{"formula": "LiTl", "sg": "Fd-3m", "xc": "PBEsol", "mass density [g/cm³]": 8.278, "average distance from each atom to its closest neighbor [Å]": 3.020, "unit-cell parameter a [Å]": 6.973, "average distance from the Tl site to its 8 nearest neighbors [Å]": 3.020}
{"formula": "ordered Zr0.5Ti0.5S2", "sg": "P2/c", "xc": "PBEsol", "mass density [g/cm³]": 3.537, "average distance from each atom to its closest neighbor [Å]": 2.399, "unit-cell parameter a [Å]": 6.281, "lattice parameter b [Å]": 6.951, "unit-cell edge length c [Å]": 6.223, "β (conventional cell) [deg]": 112.5}
{"formula": "CuAlCr2S6", "sg": "R3", "xc": "PBEsol", "mass density [g/cm³]": 3.898, "average distance from each atom to its closest neighbor [Å]": 2.319, "unit-cell parameter a [Å]": 5.847, "unit-cell edge length c [Å]": 16.70, "average distance from the S site to its 3 nearest neighbors [Å]": 2.356}
{"formula": "Cr2HfCN2", "sg": "P3m1", "xc": "PBE", "mass density [g/cm³]": 8.903, "average distance from each atom to its closest neighbor [Å]": 2.099, "unit-cell parameter a [Å]": 3.088, "unit-cell edge length c [Å]": 7.282, "average distance from the Cr site to its 6 nearest neighbors [Å]": 2.122}
{"formula": "W4N3", "sg": "I4/mmm", "xc": "PBEsol", "mass density [g/cm³]": 16.86, "average distance from each atom to its closest neighbor [Å]": 2.115, "unit-cell parameter a [Å]": 4.219, "unit-cell edge length c [Å]": 8.601, "mean first-shell distance ⟨R⟩ for the W site [Å]": 2.149}
{"formula": "ordered Hf0.5Ti0.5O2", "sg": "Cmmm", "xc": "PBE", "mass density [g/cm³]": 6.881, "average distance from each atom to its closest neighbor [Å]": 2.002, "unit-cell parameter a [Å]": 6.682, "lattice parameter b [Å]": 6.737, "unit-cell edge length c [Å]": 3.113, "average distance from the Hf site to its 6 nearest neighbors [Å]": 2.081, "measured": "Hf0.5Ti0.5O2 (Pbcn): density = 7.21 g/cm³"}
{"formula": "InAlSe3", "sg": "Cm", "xc": "r2SCAN", "mass density [g/cm³]": 5.120, "average distance from each atom to its closest neighbor [Å]": 2.516, "unit-cell parameter a [Å]": 16.71, "lattice parameter b [Å]": 3.937, "unit-cell edge length c [Å]": 7.603, "β (conventional cell) [deg]": 100.9}
{"formula": "InGa4AlAs6", "sg": "Cm", "xc": "PBEsol", "mass density [g/cm³]": 5.102, "average distance from each atom to its closest neighbor [Å]": 2.463, "unit-cell parameter a [Å]": 21.03, "lattice parameter b [Å]": 4.045, "unit-cell edge length c [Å]": 6.660, "β (conventional cell) [deg]": 90.00}
{"formula": "HfSi3C2Ge2", "sg": "P3m1", "xc": "r2SCAN+rVV10", "mass density [g/cm³]": 6.004, "average distance from each atom to its closest neighbor [Å]": 2.101, "unit-cell parameter a [Å]": 3.206, "unit-cell edge length c [Å]": 13.43, "mean first-shell distance ⟨R⟩ for the Hf site [Å]": 2.216}
{"formula": "TiMoN2", "sg": "P-6m2", "xc": "r2SCAN", "mass density [g/cm³]": 6.260, "average distance from each atom to its closest neighbor [Å]": 2.027, "unit-cell parameter a [Å]": 3.511, "unit-cell edge length c [Å]": 4.269, "average distance from the Ti site to its 5 nearest neighbors [Å]": 2.070}
{"formula": "HfTi3Si4", "sg": "Pmn21", "case": "Pmn21 order with 20% unlike pairs", "xc": "r2SCAN", "mass density [g/cm³]": 5.893, "average distance from each atom to its closest neighbor [Å]": 2.499, "unit-cell parameter a [Å]": 3.668, "lattice parameter b [Å]": 13.19, "unit-cell edge length c [Å]": 5.060}
{"formula": "RuGe", "sg": "Pm-3m", "xc": "PBE", "mass density [g/cm³]": 10.30, "average distance from each atom to its closest neighbor [Å]": 2.630, "unit-cell parameter a [Å]": 3.036, "average distance from the Ge site to its 8 nearest neighbors [Å]": 2.630}
{"formula": "YAl2N3", "sg": "P-3m1", "xc": "PBE+D3(BJ)", "mass density [g/cm³]": 4.098, "average distance from each atom to its closest neighbor [Å]": 1.984, "unit-cell parameter a [Å]": 3.678, "unit-cell edge length c [Å]": 12.79, "average distance from the Y site to its 3 nearest neighbors [Å]": 2.125}
{"formula": "KBiSn2O6", "sg": "P4/mmm", "xc": "r2SCAN", "mass density [g/cm³]": 7.248, "average distance from each atom to its closest neighbor [Å]": 2.181, "unit-cell parameter a [Å]": 4.056, "unit-cell edge length c [Å]": 8.098, "average distance from the Sn site to its 6 nearest neighbors [Å]": 2.039}
{"formula": "rock-salt HgTe", "sg": "Fm-3m", "xc": "r2SCAN", "mass density [g/cm³]": 9.622, "average distance from each atom to its closest neighbor [Å]": 3.048, "unit-cell parameter a [Å]": 6.096, "average distance from the Hg site to its 6 nearest neighbors [Å]": 3.048, "measured": "HgTe (F-43m): density = 8.17 g/cm³"}
{"formula": "La2Ag4ZnAl", "sg": "R-3m", "xc": "LDA", "mass density [g/cm³]": 8.029, "average distance from each atom to its closest neighbor [Å]": 2.787, "unit-cell parameter a [Å]": 4.991, "unit-cell edge length c [Å]": 23.05, "average distance from the Al site to its 2 nearest neighbors [Å]": 2.674}
{"formula": "MnLi3", "sg": "P4/mmm", "xc": "PBE", "mass density [g/cm³]": 1.879, "average distance from each atom to its closest neighbor [Å]": 2.776, "unit-cell parameter a [Å]": 4.911, "unit-cell edge length c [Å]": 2.776, "average distance from the Li site to its 12 nearest neighbors [Å]": 2.922}
{"formula": "rock-salt YBi", "sg": "Fm-3m", "xc": "PBEsol", "mass density [g/cm³]": 8.157, "average distance from each atom to its closest neighbor [Å]": 3.118, "unit-cell parameter a [Å]": 6.237, "average distance from the Bi site to its 6 nearest neighbors [Å]": 3.118, "measured": "a = 6.256 Å (NaCl type)"}
{"formula": "ordered In0.8Ga0.2Sb0.2As0.8", "sg": "I-4m2", "xc": "PBEsol", "mass density [g/cm³]": 5.579, "average distance from each atom to its closest neighbor [Å]": 2.616, "unit-cell parameter a [Å]": 4.311, "unit-cell edge length c [Å]": 30.44, "average distance from the Sb site to its 4 nearest neighbors [Å]": 2.769}
{"formula": "Ba3Ca", "sg": "Pm-3m", "xc": "r2SCAN", "mass density [g/cm³]": 3.093, "average distance from each atom to its closest neighbor [Å]": 4.411, "unit-cell parameter a [Å]": 6.238, "smallest separation between any calcium atom and another atom [Å]": 4.411}
{"formula": "HfSiC2", "sg": "Cm", "xc": "PBEsol", "mass density [g/cm³]": 7.419, "average distance from each atom to its closest neighbor [Å]": 1.972, "unit-cell parameter a [Å]": 14.64, "lattice parameter b [Å]": 3.276, "unit-cell edge length c [Å]": 6.628, "β (conventional cell) [deg]": 103.1}
{"formula": "InB2P3", "sg": "Fmm2", "xc": "r2SCAN+rVV10", "mass density [g/cm³]": 3.305, "average distance from each atom to its closest neighbor [Å]": 1.958, "unit-cell parameter a [Å]": 7.136, "lattice parameter b [Å]": 10.62, "unit-cell edge length c [Å]": 6.084, "average distance from the P site to its 2 nearest neighbors [Å]": 1.880}
{"formula": "ordered Cd0.8Hg0.2S", "sg": "Cm", "xc": "PBEsol", "mass density [g/cm³]": 5.395, "average distance from each atom to its closest neighbor [Å]": 2.527, "unit-cell parameter a [Å]": 13.70, "lattice parameter b [Å]": 4.136, "unit-cell edge length c [Å]": 10.12, "β (conventional cell) [deg]": 119.5, "measured": "Cd0.8Hg0.2S (phase not stated): density = 5.492 g/cm³ (orthorhombic, calculated from X-ray cell)"}
{"formula": "Fe2Co3Pt7Cu2", "sg": "P4mm", "xc": "PBEsol", "mass density [g/cm³]": 16.05, "average distance from each atom to its closest neighbor [Å]": 2.619, "unit-cell parameter a [Å]": 2.690, "unit-cell edge length c [Å]": 25.48, "average distance from the Cu site to its 12 nearest neighbors [Å]": 2.663}
{"formula": "VMnAlC", "sg": "P-3m1", "case": "P3m1 order with 0% unlike pairs", "xc": "PBE", "mass density [g/cm³]": 5.133, "average distance from each atom to its closest neighbor [Å]": 2.169}
{"formula": "Sn3S2Se", "sg": "P-3m1", "xc": "PBE", "mass density [g/cm³]": 5.331, "average distance from each atom to its closest neighbor [Å]": 2.946, "unit-cell parameter a [Å]": 4.185, "unit-cell edge length c [Å]": 10.25, "average distance from the Sn site to its 6 nearest neighbors [Å]": 2.960}
{"formula": "AuAlMo2O8", "sg": "P2", "xc": "PBE", "mass density [g/cm³]": 6.554, "average distance from each atom to its closest neighbor [Å]": 1.884, "unit-cell parameter a [Å]": 4.717, "lattice parameter b [Å]": 5.792, "unit-cell edge length c [Å]": 5.044, "β (conventional cell) [deg]": 90.88}
{"formula": "Li2AgBi", "sg": "F-43m", "case": "under uniaxial strain of +0.5% in the [001] direction", "xc": "r2SCAN", "mass density [g/cm³]": 7.043, "average distance from each atom to its closest neighbor [Å]": 2.937, "shortest Ag–neighbor distance in the first coordination shell [Å]": 2.937, "maximum first-shell bond length around silver [Å]": 2.937, "⟨ε⊥⟩ [%]": -0.230}
{"formula": "perovskite CsCdF3", "case": "under biaxial strain of +1% in the (001) plane", "xc": "r2SCAN", "mass density [g/cm³]": 5.483, "average distance from each atom to its closest neighbor [Å]": 2.433, "shortest Cd–neighbor distance in the first coordination shell [Å]": 2.228, "maximum first-shell bond length around cadmium [Å]": 2.266, "strain perpendicular to the (001) plane [%]": -0.688, "measured": "unstrained CsCdF3 (perovskite (cubic), Pm-3m): density = 5.639 g/cm³ (298 K, X-ray)"}
{"formula": "WAsBi", "sg": "Pmn21", "xc": "PBE", "mass density [g/cm³]": 11.30, "average distance from each atom to its closest neighbor [Å]": 2.620, "unit-cell parameter a [Å]": 3.231, "lattice parameter b [Å]": 6.846, "unit-cell edge length c [Å]": 6.214, "average distance from the As site to its 3 nearest neighbors [Å]": 2.515}
{"formula": "BeTe2", "sg": "Pa-3", "xc": "PBE", "mass density [g/cm³]": 6.294, "average distance from each atom to its closest neighbor [Å]": 2.711, "unit-cell parameter a [Å]": 6.533, "average distance from the Be site to its 6 nearest neighbors [Å]": 2.711}
{"formula": "ordered Ga0.25Sc0.75N", "sg": "Cmmm", "xc": "PBE", "mass density [g/cm³]": 4.869, "average distance from each atom to its closest neighbor [Å]": 2.203, "unit-cell parameter a [Å]": 6.241, "lattice parameter b [Å]": 9.043, "unit-cell edge length c [Å]": 3.150, "average distance from the Ga site to its 6 nearest neighbors [Å]": 2.221}